DFT results

crystal & system & functional & remark & result \\
\hline
a free-standing (001) film of 12 cation layers cut from polar orthorhombic (Pca21) HfO2 & polar axis c, 1×2 cell, with 1 × (O²⁻ added on the positive face and O²⁻ taken off on the negative face) per 52 Å² cell & r²SCAN+rVV10 & not checked against measurements & mean cation–anion bond length in cation layer 1 (numbered from the positively polarized face) 2.031 Å; mean cation–anion bond length in cation layer 2 (numbered from the positively polarized face) 2.124 Å; mean cation–anion bond length in cation layer 3 (numbered from the positively polarized face) 2.138 Å; mean cation–anion bond length in cation layer 4 (numbered from the positively polarized face) 2.132 Å; mean cation–anion bond length in cation layer 5 (numbered from the positively polarized face) 2.132 Å; mean cation–anion bond length in cation layer 6 (numbered from the positively polarized face) 2.132 Å \\
unsupported 4-cation-layer (100) slab cleaved from ferroelectric o-ZrO2 (Pca21) & in-plane variable-cell relaxation, area A taken as cut, bare surfaces, polar axis ∥ [001] & r²SCAN+rVV10 & not checked against measurements & mean cation–anion bond length in cation layer 1 (numbered from the higher-vacuum-level side) 2.069 Å; mean cation–anion bond length in cation layer 2 (numbered from the higher-vacuum-level side) 2.139 Å; mean cation–anion bond length in cation layer 3 (numbered from the higher-vacuum-level side) 2.130 Å; mean cation–anion bond length in cation layer 4 (numbered from the higher-vacuum-level side) 2.063 Å \\